Computed values

At the ωB97M-V/SMD//B3LYP-D4 level, the aqueous cleavage of the Si-N bond of Si(OPO(OH)2)(OH)2-NHSiH3 (a cluster model of nitride in phosphoric acid) by OH⁻ (microsolvated by 3 extra waters, 1 mol/L etchant, associative route) (remark: this method missed its lab check; ωB97M-V's Si-N barriers are far below those from measured etch rates) shows a gas-phase electronic part of the Gibbs energy barrier at 25 °C of 151.4 kJ/mol, a continuum solvation part of the Gibbs energy barrier at 25 °C of -96.6 kJ/mol, a zero-point part of the Gibbs energy barrier at 25 °C of 0.7 kJ/mol, a thermal enthalpy part of the Gibbs energy barrier at 25 °C of -1.4 kJ/mol and an entropic (-TΔS) part of the Gibbs energy barrier at 25 °C of 3.6 kJ/mol.